We ran DFT (PBEsol) on TaVN2 in P3m1 and found that its length of lattice vector a is 3.059 angstrom, its unit-cell edge length c is 5.727 angstrom, its mass per unit volume is 9.299 g/cm^3, its average nearest-neighbor distance is 1.894 angstrom, its minimum first-shell coordination distance d_min of Ta is 1.993 angstrom and its largest Ta–ligand distance in the first coordination shell is 2.105 angstrom.